Calculated properties

1. alpha-Co2P2O7, absolute temperature 600 K: r²SCAN+U median heat-carrier MFP 12 nm, v_median of heat-carrying phonons 3.2 km s⁻¹, median relaxation time of heat-carrying phonons 3.0 ps
2. Zr3Al2 (space group P4_2/mnm): r2SCAN Drude plasma frequency 2.7 eV, ⟨v_F²⟩^(1/2) 0.22 ×10⁶ m/s, N_↑(EF) + N_↓(EF) 1.19 per eV per atom, Eliashberg coupling constant λ 0.98, λtr 0.92, phonon energy at 50% of the integrated transport EPC strength λtr 13 meV